First-principles data

Formula  Symmetry  System  Method  Remark  Result
ferroelectric Pca2_1 Hf0.5Zr0.5O2(001) film sandwiched between Ti-terminated TiN(111) electrodes under short-circuit conditions  -  8 cation planes thick, ordered alloy, rock-salt TiN strained to fit the film, abrupt single-domain model, polarization counted from cubic fluorite, with Ta in place of the metal of the electrode's first plane at its top interface, polarized toward the top interface, at the interface that the polarization points away from  r²SCAN+rVV10  not checked against measurements  areal density of contacts from the film's Hf to the electrode's Ti 12.6 per nm²; shortest length of contacts from the film's Hf to the electrode's Ti 2.95 Å; mean length of contacts from the film's Hf to the electrode's Ti 3.42 Å
clean W(110)  -  one impact of a neutral 50 eV Ar atom, incident at 55° from the normal, on a line that passes 1.28 Å from W at the top and 1.59 Å from W at the top, slab at 0 K, depths below the host's highest atom, negative above it  r²SCAN molecular dynamics  one trajectory, not a mean  kinetic energy of the slab (at 102.4 fs) 1.77 eV; kinetic energy of the slab (at 144.1 fs) 1.55 eV
reaction Sc(Me-amd)Cp2* → Sc(CH3NC(CH3)NCH2)Cp2* + H* on Al/Sc-terminated Al3Sc(111) precovered with 10.3 Sc per nm²  -  2.03 nm² cell, Me-amd: N,N'-dimethylacetamidinate  rev-vdW-DF2  this method missed its lab check on clean surfaces' barriers; the program warned about an electronic state; an adsorbate's ring lies on the surface, and has nearly left its metal; an adsorbed state may be short-lived; it may split as it lands; further bonds break past the saddle  activation barrier from the adsorbed reactant 0.16 eV
HfZrO4  Pc  Ti on Hf's site, net spin 0 μB at charge 0 and 1 μB at charge -1  DD-r²SCAN  -  transition level above valence band (0/-1) 3.98 eV; transition level below conduction band (0/-1) 2.35 eV